DFT-PBEsol run on Ta4N5 in I4/m, +1% biaxial strain in the (110) plane finished: lattice constant c = 4.305 Å, density = 13.09 g/cm³, mean distance to the nearest neighbour = 2.113 Å, shortest distance from N to its first shell of neighbours = 2.074 Å, longest distance from N to its first shell of neighbours = 2.218 Å, strain normal to the (110) plane = -0.611 % [experiment: unstrained Ta4N5 (tetragonal, I4/m): a = 6.84, c = 4.241 Å]
GFN1-xTB (tight binding) run on ZrSi5C6 in P3m1, #156 finished: lowest optical phonon at the zone centre (negative if imaginary) = 41.25 cm⁻¹
HSE06@PBE run on GaInSSe in P-6m2, #187, uniaxial strain ε = -2% along [1-100] finished: theoretical smallest direct gap = 1.458 eV
PET-MAD-S 1.6 (machine-learned potential) run on Zn4MgO5 in Imm2, #44, uniaxial strain ε = +2.4% along [010] finished: energy relative to the unstrained cell = 2.323 meV/atom, uniaxial stress, positive in tension = 2.552 GPa
DFT-PBEsol run on Ruddlesden-Popper SnBa2O4, +3% biaxial strain parallel to (110), zero out-of-plane strain finished: static dielectric constant = 26
SevenNet-l3i5+D3(BJ) (machine-learned potential) run on BiScSr2O6 in P4/mmm, #123 finished: shear modulus (Hill average) = 67.64 GPa, Young's modulus (Hill average) = 171.9 GPa, elastic constant C11 = 272.1 GPa, elastic constant C12 = 58.20 GPa, elastic constant C13 = 54.63 GPa, elastic constant C33 = 247.8 GPa
PBE+D3(BJ) run on B4N3As in P-6m2, #187, with the lattice vectors of B4N3P (remark: without LO-TO splitting) finished: highest zone-center phonon = 1714 cm-1
PBE+U run on MnCo3Ag3O8 in R-3m, #166 finished: formation energy = -1.1 eV/atom
GLLB-SC run on Zn3SSe2 in P3m1, #156, ε = +1% along [1-100], all other strain components zero finished: theoretical smallest direct gap = 2.466 eV
DFT (LDA) run on CdCl2 in Pnnm, #58, with the lattice vectors of CaCl2 finished: elastic Debye temperature = 192.8 K
MS2 run on Li3Cl2F in I4/mmm, #139 finished: electron effective mass = 0.57 m_e
DFT-PBE run on CdCrO2 in Cmmm finished: formation energy = -1.1 eV/atom
DFT-PBEsol run on Ge9Si in R3m, -1.2% biaxial strain in the (0001) plane finished: volume = 22 Å³/atom
MACE-MPA-0 (machine-learned potential) run on MgRbHBr2 in Pmmm, #47 finished: volume = 25 Å³/atom
PET-OMat-S (machine-learned potential) run on MoSiC2 in P6_3mc, #186, uniaxial strain ε = -1% along [0001] finished: volume = 12 Å³/atom
PET-OMat-S (machine-learned potential) run on AlGaAs2 in Pmc2_1, #26 finished: lowest optical phonon at the zone centre (negative if imaginary) = 55.59 cm⁻¹
DFT (LDA) run on MoWTe4 in P-6m2, #187 finished: electron effective mass = 0.51 m_e
MACE-MPA-0 (machine-learned potential) run on NiCoSi in F-43m, #216 finished: volume = 13 Å³/atom
vdW-DF-cx run on CoRu in Pm-3m, #221 (remark: without LO-TO splitting) finished: highest zone-center phonon = 211 cm-1
DFT (LDA) run on H2PbCo2As2O10 in C2/m, #12 finished: volume = 10 Å³/atom
PBE+D3 run on SnZnN2 in P-6m2, #187 finished: volume = 14 Å³/atom
PET-MAD-S 1.6+D3(BJ) (machine-learned potential) run on 1T-HfSe2, +1.5% shear deformation between [11-20] and [0001] (remark: without LO-TO splitting) finished: highest zone-center phonon = 226 cm-1
DFT-PBEsol run on Cd7S5Se2 in R3m, #160, uniaxial strain ε = -1% along [1-100] finished: lattice constant a = 4.148 Å, lattice constant c = 71.82 Å, density = 5.106 g/cm³, mean distance to the nearest neighbour = 2.543 Å, shortest distance from S to its first shell of neighbours = 2.519 Å, longest distance from S to its first shell of neighbours = 2.539 Å
DFT (LDA) run on HfTi2SrO6 in P4/mmm, #123 finished: density of states within about 0.2 eV of the Fermi level = 0.452 states/eV per atom